Calculated properties

* amorphous In-Zn oxide (In:Zn = 2:1), In atom (bonded to 5 O at 2.04 to 2.32 Å), defect-free, quenched sample 7: LAK on r2SCAN geometries (remark: such values missed their lab check, which had only other elements; a learned potential made the glass) ¹¹⁵In nuclear quadrupole coupling constant (C_Q) 265 MHz
* amorphous InGaZnO_x (In/Ga/Zn molar ratio 3/1/1), In atom (with a share of the trapped electrons; neighbours O at 2.16, 2.17, 2.30 and 2.36 Å; nearest metal Ga at 2.66 Å; 4.73 Å from the defect) at an O vacancy holding one H (charge -1; as H on metal; the missing O was bonded to 2 In and 1 Ga; nearest metals In at 2.0 Å, Ga at 2.2 Å, In at 2.3 Å, In at 3.4 Å and Ga at 3.6 Å): r2SCAN ΔSCF (remark: not checked against measurements; a learned potential made the glass; metals trap two of the electrons, and in HSE06 such forms are almost never as stable as charge +1; without the cell's charged background, about 0.2 eV higher per unit of positive charge) In 3d core-level binding energy shift relative to the In average in the defect-free film -0.13 eV
* single Ta atom on free-standing monolayer 1H-MoSe2 with a V_MoSe3 vacancy complex (one Mo and three neighbouring Se, cut from the upper face), adsorbed from above: r2SCAN+rVV10 atoms-in-molecules (AIM) charge on Ta 1.27 e, Ta magnetic moment (Hirshfeld) 0.17 μB, net spin moment 1 μB, d_min(Ta–Se) 2.52 Å, d_min(Ta–Mo) 2.72 Å
* gaseous BMe2(NH2), name: aminodimethylborane: G0W0@ωB97X-D3(BJ)//ωB97X-D3(BJ) ionisation energy of occupied level 7, counted from the highest, degenerate levels grouped 17.0 eV, ionisation energy of occupied level 8, counted from the highest, degenerate levels grouped 17.2 eV
* tetragonal P4mm PbZr0.5Ti0.5O3(001) ferroelectric capacitor with V(001) electrodes under short-circuit boundary conditions, 16 cation planes thick, ending in (Zr,Ti)O2 below and PbO above, ordered alloy, bcc V strained to fit the film, single domain, polarized away from the top interface: PBEsol with a finer k-mesh on r2SCAN+rVV10 geometries (remark: the same calculation in HSE06 missed its lab check; the electrode is strained by up to 5.3%; an interface reacted; carriers spilled into the film in r2SCAN+rVV10, so barriers and fields reflect a pinned band edge, not the interface) Schottky barrier for electrons Φ_Bn (P away from the contact) 1.02 eV, electron Schottky barrier height with polarization pointing toward the interface -0.26 eV, hole barrier height for polarization directed away from the interface 1.40 eV, depth of the valence-band maximum below the electrode Fermi level (P toward the interface) 2.68 eV
* Zr(C2H4)I3* on Al-terminated D0₂₃ (tI16) ZrAl3(110): rev-vdW-DF2 (remark: this method missed its lab check) formation energy taking Zr(s), CH4(g), HI(g) and H2(g) as the reference states -4.83 eV
* amorphous oxide of Ga and Zn in the atomic ratio 5:1, O atom (bonded to 3 Ga at 1.85 to 1.96 Å), quenched structure 3, no defects: r2SCAN with semicore states (remark: such values missed their lab check; a learned potential made the glass) NQCC C_Q for ¹⁷O 6.19 MHz
* SiH2Cl2 adsorbed on hydroxylated tetragonal SrTiO3(001), SrO-ended, with 3.3 OH that bridge two Sr and 3.3 lattice OH per nm², coverage 0.83 per nm², intact: RPBE-D3//r2SCAN+rVV10 (remark: not checked against measurements; partly dissociated, with a bond stretched by over 18%; the real surface's reconstruction is left out; the surface is metastable, as it has a lower form; at best metastable, as a reacted form is lower in r2SCAN+rVV10; a bond of the surface opens) adsorption energy (negative if bound) -1.97 eV